Simulation summary

Compound	Symmetry	System	Theory	Remark	Result
3R-MoS<sub>2</sub>	-	-	HSE06+D3(BJ)	-	calculated largest E<sub>g</sub> near the Fermi energy 1.396 eV; calculated highest occupied to lowest unoccupied eigenvalue gap 1.396 eV
Y<sub>3</sub>CuO<sub>6</sub>	No. 2	-	HSE12	-	calculated highest occupied to lowest unoccupied eigenvalue gap 2.882 eV
rutile-type RuO<sub>2</sub>	-	carbon incorporated on the oxygen sublattice (CO), 1 in 16	optB88-vdW	-	near-Fermi-level density of states (DOS, window half-width ≈ 0.4 eV) 0.693 states/eV per atom
ZrMn<sub>2</sub>B<sub>2</sub>	No. 139	(100) surface, 10.1 Å film	GGA-PBEsol	-	surface energy γ 3.2 J m⁻²
ordered Mg<sub>0.375</sub>Cd<sub>0.25</sub>Zn<sub>0.375</sub>O	No. 156	neutral zinc-on-magnesium antisite defect (ZnMg) (site 3 of 3), 48-atom cell, from the pure elements	MACE-MPA-0 (machine-learned potential)	-	defect formation energy 2.3 eV
Mn<sub>2</sub>SnF<sub>6</sub>	No. 162	(11-20) surface, 5.5 Å film	HSE	-	max. atomic spin moment m<sub>s</sub> 4.329 μ_B
VSnO<sub>4</sub>	No. 109	(110) surface, 4.6 Å film	HSE	-	total magnetic moment per atom 0.1 μ_B/atom
Y<sub>3</sub>Cu<sub>2</sub>Zn<sub>4</sub>	No. 12	(001) surface, 7.6 Å film	r²SCAN	-	surface energy γ 1.2 J m⁻²
BaI<sub>2</sub>O<sub>6</sub>	No. 15	nitrogen incorporated on the oxygen sublattice (NO) (site 3 of 3), 1 in 24	HSE	-	substitution energy 4.9 eV
CsH<sub>2</sub>I	No. 59	sulfur incorporated on the iodine sublattice (SI), 1 in 8	HSE	doubtful: it includes the strain energy of another functional's geometry	substitution energy 2.6 eV
ScHf<sub>5</sub>N<sub>6</sub>	No. 12	sulfur incorporated on the nitrogen sublattice (SN) (site 1 of 2), 1 in 18	PET-MAD-S 1.6 (machine-learned potential)	-	substitution energy 2.4 eV
CoRhF<sub>6</sub>	No. 148	(11-20) surface, 12.4 Å film	GGA-PBEsol	-	calculated electronic band gap 0.0 eV